Simulation summary

* cubic SrSnO3 in Pm-3m: PBE+D3(BJ) (remark: doubtful: it includes the strain energy of another functional's geometry) energy relative to the Pnma structure 52.95 meV/atom
* platinum silicide (PtSi) in No. 225: PET-OMAD-S (machine-learned potential) energy relative to the Pnma structure 382.1 meV/atom
* titanium monosilicide (TiSi) in No. 65, initial space group Amm2: PET-OMat-S (machine-learned potential) energy relative to the Pnma structure 232.1 meV/atom
* B20 NiSi in P213: LDA (remark: doubtful: it includes the strain energy of another functional's geometry) energy relative to the Pnma structure 105.9 meV/atom
* magnesium orthosilicate (Mg2SiO4) in No. 164: PBEsol energy relative to the Pnma structure 60.56 meV/atom
* rutile TiO2 in P42/mnm: GFN1-xTB (tight binding) energy relative to the Pnma structure -125.0 meV/atom
* titanium(III) oxide (Ti2O3) in No. 163: PET-OMat-S (machine-learned potential) energy relative to the Pnma structure 32.16 meV/atom
* barium iodide (BaI2) in No. 164: PET-OMAD-S+D3(BJ) (machine-learned potential) energy relative to the Pnma structure 122.3 meV/atom
* δ-HAlO2 in No. 31: PBEsol+D3(BJ) energy relative to the Pnma structure 12.80 meV/atom
* germanium monosulfide (GeS) in No. 63: LDA (remark: doubtful: it includes the strain energy of another functional's geometry) energy relative to the Pnma structure 29.24 meV/atom
* manganese selenate (MnSeO4) in No. 63: LDA+U (remark: doubtful: it includes the strain energy of another functional's geometry) energy relative to the Pnma structure -4.65 meV/atom
* germanium difluoride (GeF2) in No. 136: r2SCAN (remark: doubtful: it includes the strain energy of another functional's geometry) energy relative to the Pnma structure 235.5 meV/atom
* chromium phosphide (CrP) in No. 194: r2SCAN (remark: doubtful: it includes the strain energy of another functional's geometry) energy relative to the Pnma structure 74.38 meV/atom
* rock-salt SnS in Fm-3m: LDA energy relative to the Pnma structure 33.72 meV/atom
* cubic strontium zirconate in No. 221: PBEsol energy relative to the Pnma structure 54.75 meV/atom
* mercuric oxide (HgO) in No. 44: PBE+D3(BJ) (remark: doubtful) energy relative to the Pnma structure 121.2 meV/atom
* HFeO2 in No. 31: TPSS (remark: doubtful: it includes the strain energy of another functional's geometry) energy relative to the Pnma structure -4.52 meV/atom
* molybdenum trioxide (MoO3) in No. 63: rVV10 energy relative to the Pnma structure 19.89 meV/atom
* Ni2In-type barium hydride: PBE+D3 (remark: doubtful: it includes the strain energy of another functional's geometry) energy relative to the Pnma structure 23.42 meV/atom
* Al2SiO5 in No. 63: rSCAN (remark: doubtful: it includes the strain energy of another functional's geometry) energy relative to the Pnma structure 104.5 meV/atom
* cubic perovskite SRO: PET-OMat-S (machine-learned potential) energy relative to the Pnma structure 40.56 meV/atom
* YAlO3 in R-3c: MACE-MPA-0 (machine-learned potential) energy relative to the Pnma structure 29.03 meV/atom
* Ni2In-type calcium hydride in No. 194: PBE (remark: doubtful: it includes the strain energy of another functional's geometry) energy relative to the Pnma structure 54.56 meV/atom
* BaCO3 in R32: AM05 (remark: doubtful: it includes the strain energy of another functional's geometry) energy relative to the Pnma structure 50.06 meV/atom
* NiGe in P213: RPBE (remark: doubtful: it includes the strain energy of another functional's geometry) energy relative to the Pnma structure 139.7 meV/atom
* calcium fluoride (CaF2) in No. 136: SevenNet-l3i5+D3(BJ) (machine-learned potential) energy relative to the Pnma structure 27.02 meV/atom
* CsPbBr3 in Amm2: LDA (remark: doubtful: it includes the strain energy of another functional's geometry) energy relative to the Pnma structure 22.69 meV/atom
* cesium lead iodide (CsPbI3) in No. 140: PBEsol energy relative to the Pnma structure 23.59 meV/atom
* platinum monogermanide (PtGe) in No. 186: MS2 (remark: doubtful: it includes the strain energy of another functional's geometry) energy relative to the Pnma structure 406.9 meV/atom
* sodium magnesium fluoride (NaMgF3) in No. 63, relaxed from Cmcm: LDA (remark: doubtful: it includes the strain energy of another functional's geometry) energy relative to the Pnma structure 27.57 meV/atom
* β-SnSe in Cmcm: PBE (remark: doubtful: it includes the strain energy of another functional's geometry) energy relative to the Pnma structure 8.78 meV/atom
* CaCo2O4 in Cmcm: PBE (remark: doubtful: it includes the strain energy of another functional's geometry) energy relative to the Pnma structure 109.8 meV/atom